1. Ag₂Sr₂I (P6̄m2, #187): DFT (r2SCAN) heat of formation -0.77 eV atom⁻¹
2. Fe₃Na₂O₆ (P1̄, #2): DFT (r2SCAN) heat of formation -1.66 eV atom⁻¹
3. AuNa₃S₂ (R3̄c, #167): hybrid DFT (HSE06) heat of formation -0.99 eV atom⁻¹
4. CrLaOTe₂ (Pnma, #62): DFT (r2SCAN) heat of formation -1.86 eV atom⁻¹
5. CrCo₂Cl₆ (Pnnm, #58): r2SCAN+U+rVV10 heat of formation -1.12 eV atom⁻¹
6. CuAl2PN4 (I-4): DFT (r2SCAN) heat of formation -0.94 eV atom⁻¹
7. Mg₂B₆O₁₁ (C2, #5): r2SCAN0 heat of formation -2.74 eV atom⁻¹
8. PtRaO₃ (P6₃mc, #186): r2SCANh heat of formation -1.66 eV atom⁻¹